- CaCoNiGe2 (I-4m2): PET-OMat-S (machine-learned potential) G_VRH 38.07 GPa, aggregate Young's modulus Y (VRH) 99.56 GPa, c11 138.1 GPa, c12 35.69 GPa, c13 76.11 GPa, c33 134.3 GPa
- rhombohedral Sr8TiRuO12 (R-3, #148): MACE-MPA-0 (machine-learned potential) G_VRH 47.61 GPa, aggregate Young's modulus Y (VRH) 122.1 GPa, c11 150.1 GPa, c12 66.18 GPa, c13 51.95 GPa, c33 206.0 GPa
- rhombohedral Bi2Sb2S3 (R-3m, #166): PET-OMAD-S+D3(BJ) (machine-learned potential) G_VRH 21.73 GPa, aggregate Young's modulus Y (VRH) 56.99 GPa, c11 85.80 GPa, c12 34.65 GPa, c13 41.18 GPa, c33 55.86 GPa
- monoclinic Ni4IrCu2 (C2/m, #12): PET-OMat-S (machine-learned potential) G_VRH 84.29 GPa, aggregate Young's modulus Y (VRH) 220.8 GPa, VRH Poisson's ratio 0.310, polycrystalline longitudinal sound velocity 5.212 km s⁻¹, transverse sound velocity v_t of the polycrystalline aggregate 2.735 km s⁻¹, θ_D^el 401.6 K
- trigonal Fe6PtNi2 (P-3m1, #164): EAM (force field) G_VRH 38.83 GPa, aggregate Young's modulus Y (VRH) 106.8 GPa, c11 237.4 GPa, c12 111.7 GPa, c13 78.22 GPa, c33 264.7 GPa
- CdAl4Sb4Se (R3m): SevenNet-0 (machine-learned potential) G_VRH 16.03 GPa, aggregate Young's modulus Y (VRH) 43.24 GPa, c11 68.98 GPa, c12 35.82 GPa, c13 35.50 GPa, c33 76.93 GPa
- tetragonal LuAgSe2 (P-421m, #113): PET-OMat-S+D3(BJ) (machine-learned potential) G_VRH 31.24 GPa, aggregate Young's modulus Y (VRH) 79.93 GPa, c11 96.92 GPa, c12 44.53 GPa, c13 45.68 GPa, c33 79.29 GPa
- monoclinic Ge4SiC5 (Cm, #8): MACE-MPA-0 (machine-learned potential) G_VRH 87.49 GPa, aggregate Young's modulus Y (VRH) 223.2 GPa, VRH Poisson's ratio 0.275, Vickers hardness (empirical model) 13.21 GPa, polycrystalline longitudinal sound velocity 7.363 km s⁻¹, transverse sound velocity v_t of the polycrystalline aggregate 4.100 km s⁻¹
- rhombohedral Ta6Pd7 (R-3m, #166): EAM (force field) G_VRH 47.16 GPa, aggregate Young's modulus Y (VRH) 131.3 GPa, c11 284.1 GPa, c12 169.9 GPa, c13 158.1 GPa, c33 279.6 GPa
- rhombohedral K3TeO3F3 (R3, #146): SevenNet-l3i5 (machine-learned potential) G_VRH 14.99 GPa, aggregate Young's modulus Y (VRH) 38.62 GPa, c11 56.22 GPa, c12 26.13 GPa, c13 20.83 GPa, c33 35.50 GPa
- tetragonal MgFeO2 (P4/mmm, #123): MACE-MPA-0 (machine-learned potential) G_VRH 48.51 GPa, aggregate Young's modulus Y (VRH) 129.3 GPa, Γ-point frequency of the computational cell's topmost phonon branch 495.9 1/cm, VRH Poisson's ratio 0.333, polycrystalline longitudinal sound velocity 6.645 km s⁻¹, transverse sound velocity v_t of the polycrystalline aggregate 3.326 km s⁻¹
- orthorhombic Ba4CuAuSi6 (Fmm2, #42): SevenNet-0 (machine-learned potential) G_VRH 18.85 GPa, aggregate Young's modulus Y (VRH) 50.28 GPa, VRH Poisson's ratio 0.334, polycrystalline longitudinal sound velocity 3.813 km s⁻¹, transverse sound velocity v_t of the polycrystalline aggregate 1.904 km s⁻¹, θ_D^el 214.6 K
- tetragonal FeV2Si2 (P4/mbm, #127): PET-OMat-S (machine-learned potential) (remark: doubtful: it relaxed to a cell whose proportions differ from the given one's by over 8%) G_VRH 99.60 GPa, aggregate Young's modulus Y (VRH) 253.5 GPa, c11 347.9 GPa, c12 113.8 GPa, c13 153.2 GPa, c33 192.6 GPa
- orthorhombic Hg3ZnS4 (Amm2, #38): SOGGA11 G_VRH 20.45 GPa, aggregate Young's modulus Y (VRH) 52.99 GPa, VRH Poisson's ratio 0.295, polycrystalline longitudinal sound velocity 3.376 km s⁻¹, transverse sound velocity v_t of the polycrystalline aggregate 1.819 km s⁻¹
- trigonal platinum(IV) sulfide (P-3m1, #164), cell parameters taken from NiS2: BEEF-vdW G_VRH 44.38 GPa, aggregate Young's modulus Y (VRH) 115.1 GPa, c11 255.7 GPa, c12 106.2 GPa, c13 73.63 GPa, c33 68.25 GPa
- monoclinic Pt2SbN3 (P21, #4): PET-MAD-S 1.6 (machine-learned potential) (remark: doubtful: it relaxed to a cell whose proportions differ from the given one's by over 8%) G_VRH 36.41 GPa, aggregate Young's modulus Y (VRH) 96.63 GPa, VRH Poisson's ratio 0.327, polycrystalline longitudinal sound velocity 3.740 km s⁻¹, transverse sound velocity v_t of the polycrystalline aggregate 1.896 km s⁻¹, θ_D^el 255.8 K